First-principles data

* Lu2MnCo2 (Immm): DFT (r2SCAN) ΔHf -0.2 eV per atom
* NaHgIn (#62): DFT (r2SCAN) ΔHf -0.3 eV per atom